Simulation summary

- Si(001)-(2×1) slab with the remaining surface sites passivated by hydrogen, gain peak (mostly the symmetric Si-H stretch of SiH3 bonded to Ge) in the infrared difference spectrum (after less before, reacting groups only, field normal to the surface, 20 cm-1 line width) of the step SiH3Cl(g) → SiH3* + Cl* (at the two atoms of one dimer (bare Ge and bare Ge)), cell area 2.4 nm²: r2SCAN+rVV10 (remark: not checked against measurements; this method's intensities are noisy on Si and Ge, and weak ones by twofold or more; the product may have lower forms) IR intensity gain per cell, expressed as a single line of equal peak height 16 km/mol
- α-cristobalite SiO$_2$(101) slab bearing 4.9 single silanols (≡Si-OH) per square nanometer of surface, gain peak (mostly the twist of NH2 bonded to Hf and N) in the infrared difference spectrum (after less before, reacting groups only, field normal to the surface, 20 cm-1 line width) of the step O-HfCl3* + N2H4 → O-HfCl2(NHNH2)* + HCl (earlier: HfCl4 binds at O-H and loses Cl as HCl), cell area 1.6 nm²: r2SCAN+rVV10 (remark: not checked against measurements; the product may have lower forms) IR intensity gain per cell, expressed as a single line of equal peak height 5.9 km/mol